Calculated properties

W3VTe8 in P-6m2 by rev-vdW-DF2 => highest spin moment of any atom 0.828 μ_B
Rb4IrS4 in C2/m, no. 12 by DFT-HSE06 (remark: not the ground state) => highest spin moment of any atom 1.476 μ_B
CrAsS4, sheet, on the lattice of CrPS4 by DFT (LDA) => highest spin moment of any atom 2.985 μ_B
OsS2Br12 in C2/m by DFT-r2SCAN => highest spin moment of any atom 1.297 μ_B
Rb2LiNiF6 in Fm-3m, no. 225, spins antiparallel between neighbouring (111) planes by DFT-HSE06 => highest spin moment of any atom 1.048 μ_B
KNaMnCl6 in C2, no. 5, ↑↑ spin arrangement by PBE0 => highest spin moment of any atom 3.069 μ_B
KCdCrBr6 in P312, no. 149, +1% biaxial strain parallel to (0001) by DFT-r2SCAN => highest spin moment of any atom 3.040 μ_B, E(ε) − E(0) 0.793 meV/atom, mean in-plane normal stress in the tension-positive convention 0.412 GPa
MnCoSn2 in P6/mmm, spins parallel by PBEsol+SOC => highest spin moment of any atom 2.157 μ_B, maximum absolute local orbital moment 0.023 μ_B
In2Ga2ZnCuO8 in Pm, -2% uniaxial strain along [010] by DFT-r2SCAN => highest spin moment of any atom 0.684 μ_B, E(ε) − E(0) 1.776 meV/atom, σ_uniaxial (tensile > 0) -2.566 GPa
Cs2LiVI6 in P-3m1, no. 164 by HSEsol => highest spin moment of any atom 1.996 μ_B
vanadium monotelluride (VTe) in Cmcm, no. 63 by DFT-HSE06 => highest spin moment of any atom 2.432 μ_B
BaSrScFeO6 in F-43m, no. 216 by BLYP (remark: not the ground state) => highest spin moment of any atom 2.159 μ_B